{"formula": "indium gallium oxide (amorphous, 3 In per 1 Ga)", "case": "O atom (bonded to 2 In and 1 Ga; to 3 In and 1 Ga without the defect; 3.21 Å from the defect) at interstitial H (charge -1; as H on metal; nearest metals In at 1.8 Å, In at 1.9 Å, In at 3.0 Å, In at 3.1 Å and In at 3.1 Å)", "xc": "HSE06 on r²SCAN geometries", "remark": "such values missed their lab check; a learned potential made the glass; usually not the lowest form at this charge", "C_Q (e²qQ/h) of ¹⁷O [MHz]": 3.17}
{"formula": "gallium zinc oxide (amorphous, 5 Ga per 1 Zn)", "case": "O atom (bonded to 2 Ga and 1 Zn at 1.82 to 1.99 Å), no defects, quench #6", "xc": "r²SCAN with semicore states", "remark": "such values missed their lab check; a learned potential made the glass", "C_Q (e²qQ/h) of ¹⁷O [MHz]": 6.24}
{"formula": "amorphous InGaZnO4 of low density (5.53 g/cm³)", "case": "O atom (bonded to 2 In and 1 Zn; 3.16 Å from the defect) at an O vacancy holding one H (charge -1; as H on metal; the missing O was bonded to 3 In and 1 Zn; nearest metals Zn at 2.1 Å, In at 2.3 Å, In at 2.5 Å, In at 2.5 Å and In at 2.8 Å)", "xc": "LAK on r²SCAN geometries", "remark": "such values missed their lab check; a learned potential made the glass; it may ionize in a larger cell; metals trap two of the electrons, and in HSE06 such forms are almost never as stable as charge +1", "C_Q (e²qQ/h) of ¹⁷O [MHz]": 4.59}
{"formula": "indium gallium oxide (amorphous, 1 In per 2 Ga)", "case": "O atom (bonded to 2 In and 1 Ga at 1.85 to 2.16 Å), no defects, quench #5", "xc": "r²SCAN with semicore states", "remark": "such values missed their lab check; a learned potential made the glass", "C_Q (e²qQ/h) of ¹⁷O [MHz]": 6.05}
{"formula": "indium zinc oxide (amorphous, 2 In per 1 Zn)", "case": "O atom (bonded to 2 In and 1 Zn; 3.35 Å from the defect) at interstitial H (charge -1; as a hydroxyl; nearest metals In at 2.4 Å, In at 2.5 Å, Zn at 2.6 Å, In at 2.7 Å and In at 2.8 Å)", "xc": "r²SCAN", "remark": "such values missed their lab check; a learned potential made the glass; it may ionize in a larger cell; metals trap two of the electrons, and in HSE06 such forms are almost never as stable as charge +1; includes a lasting rearrangement of the glass; the sign means little, as η is near 1", "C_Q (e²qQ/h) of ¹⁷O [MHz]": -4.19, "asymmetry ηQ of the quadrupole coupling tensor": 0.94}
{"formula": "In-Ga-Zn oxide (amorphous, 1:3:6 metal atomic ratio)", "case": "O atom (bonded to 1 Ga and 3 Zn; 3.63 Å from the defect) at an O vacancy (charge 0; the missing O was bonded to 4 Zn; nearest metals Zn at 1.6 Å, Zn at 1.8 Å, Zn at 1.9 Å, Zn at 2.6 Å and Ga at 3.5 Å)", "xc": "HSE06 on r²SCAN geometries", "remark": "such values missed their lab check; a learned potential made the glass", "C_Q (e²qQ/h) of ¹⁷O [MHz]": 1.52}
{"formula": "indium zinc oxide (amorphous, 1 In per 3 Zn)", "case": "O atom (bonded to 1 In and 3 Zn; 3.75 Å from the defect) at interstitial H (charge -1; as a hydroxyl; nearest metals Zn at 2.2 Å, Zn at 2.4 Å, Zn at 2.5 Å, Zn at 2.5 Å and Zn at 2.6 Å)", "xc": "LAK on r²SCAN geometries", "remark": "such values missed their lab check; a learned potential made the glass; it may ionize in a larger cell; metals trap two of the electrons, and in HSE06 such forms are almost never as stable as charge +1", "C_Q (e²qQ/h) of ¹⁷O [MHz]": 2.49}
{"formula": "amorphous In-Zn oxide (In:Zn = 1:1)", "case": "O atom (bonded to 2 In and 1 Zn; 3.17 Å from the defect) at interstitial H (charge +1; as a hydroxyl; nearest metals In at 2.6 Å, In at 2.7 Å, In at 2.8 Å, Zn at 3.0 Å and In at 3.1 Å)", "xc": "LAK on r²SCAN geometries", "remark": "such values missed their lab check; a learned potential made the glass", "C_Q (e²qQ/h) of ¹⁷O [MHz]": 2.26}
{"formula": "indium zinc oxide (amorphous, 1 In per 5 Zn)", "case": "O atom (bonded to 4 Zn; 3.85 Å from the defect) at an O vacancy holding two H (charge +2; as one H on metal and a hydroxyl; the missing O was bonded to 2 In and 2 Zn; nearest metals Zn at 1.8 Å, In at 2.4 Å, In at 2.4 Å, Zn at 2.8 Å and Zn at 3.6 Å)", "xc": "LAK on r²SCAN geometries", "remark": "such values missed their lab check; a learned potential made the glass", "C_Q (e²qQ/h) of ¹⁷O [MHz]": 5.00}
{"formula": "amorphous Ga-Zn oxide (Ga:Zn = 1:1)", "case": "O atom (bonded to 2 Ga and 2 Zn; 3.73 Å from the defect) at interstitial H (charge +1; as a hydroxyl; nearest metals Ga at 2.4 Å, Zn at 2.6 Å, Zn at 2.6 Å, Ga at 2.6 Å and Zn at 2.7 Å)", "xc": "HSE06 on r²SCAN geometries", "remark": "such values missed their lab check; a learned potential made the glass", "C_Q (e²qQ/h) of ¹⁷O [MHz]": 3.94}
{"formula": "amorphous In-Ga-Zn oxide (In:Ga:Zn = 3:2:1)", "case": "O atom (bonded to 2 In, 1 Ga and 1 Zn; 3.32 Å from the defect) at an O vacancy (charge +2; the missing O was bonded to 1 In, 2 Ga and 1 Zn; nearest metals In at 2.3 Å, Ga at 2.3 Å, Ga at 2.4 Å, Zn at 2.9 Å and Ga at 3.0 Å)", "xc": "LAK on r²SCAN geometries", "remark": "such values missed their lab check; a learned potential made the glass", "C_Q (e²qQ/h) of ¹⁷O [MHz]": -2.52}
{"formula": "In-Ga-Zn oxide (amorphous, 1:2:1 metal atomic ratio)", "case": "O atom (bonded to 2 In and 1 Ga at 1.87 to 2.17 Å), no defects, quench #7", "xc": "r²SCAN with semicore states", "remark": "such values missed their lab check; a learned potential made the glass", "C_Q (e²qQ/h) of ¹⁷O [MHz]": 5.96}
{"formula": "indium gallium oxide (amorphous, 1 In per 1 Ga)", "case": "O atom (bonded to 2 In and 1 Ga at 1.83 to 2.11 Å), no defects, quench #8", "xc": "LAK on r²SCAN geometries", "remark": "such values missed their lab check; a learned potential made the glass", "C_Q (e²qQ/h) of ¹⁷O [MHz]": 5.02}
{"formula": "amorphous In-Ga-Zn oxide (In:Ga:Zn = 1:3:2)", "case": "O atom (bonded to 1 In, 1 Ga and 2 Zn; 3.64 Å from the defect) at an O vacancy holding two H (charge +2; as one H on metal and a hydroxyl; the missing O was bonded to 2 Ga and 2 Zn; nearest metals Zn at 1.5 Å, Ga at 1.9 Å, Zn at 2.2 Å, Ga at 2.3 Å and Ga at 3.3 Å)", "xc": "HSE06 on r²SCAN geometries", "remark": "such values missed their lab check; a learned potential made the glass", "C_Q (e²qQ/h) of ¹⁷O [MHz]": 3.76}
{"formula": "amorphous In-Ga-Zn oxide (In:Ga:Zn = 3:1:1)", "case": "O atom (bonded to 3 In; 3.29 Å from the defect) at an O vacancy holding one H (charge +1; as H on metal; the missing O was bonded to 1 In and 2 Ga; nearest metals Ga at 1.9 Å, Ga at 2.2 Å, In at 2.8 Å, In at 3.4 Å and In at 3.5 Å)", "xc": "HSE06 on r²SCAN geometries", "remark": "such values missed their lab check; a learned potential made the glass", "C_Q (e²qQ/h) of ¹⁷O [MHz]": 4.98}
{"formula": "In-Ga-Zn oxide (amorphous, 5:1:6 metal atomic ratio)", "case": "O atom (bonded to 4 In; 3.80 Å from the defect) at an O vacancy with one H 2.0 Å away (charge -1; as H on metal; the missing O was bonded to 1 In, 1 Ga and 1 Zn; the metals nearest to the vacant site are Zn at 1.6 Å, Ga at 1.7 Å, In at 2.3 Å, Zn at 3.4 Å and In at 3.4 Å)", "xc": "r²SCAN", "remark": "such values missed their lab check; a learned potential made the glass; it may ionize in a larger cell; metals trap two of the electrons, and in HSE06 such forms are almost never as stable as charge +1", "C_Q (e²qQ/h) of ¹⁷O [MHz]": 1.99, "asymmetry ηQ of the quadrupole coupling tensor": 0.54}